With HSE06 on r2SCAN geometries, we obtain for a Ga atom (bonded to 4 O at 1.84 to 1.86 Å) in amorphous InGaZnO4 (defect-free, quenched sample 3) (remark: such values missed their lab check; a learned potential made the glass; the sign means little, as η is near 1) a ⁷¹Ga quadrupole coupling C_Q (eQV_zz/h) of 11.2 MHz.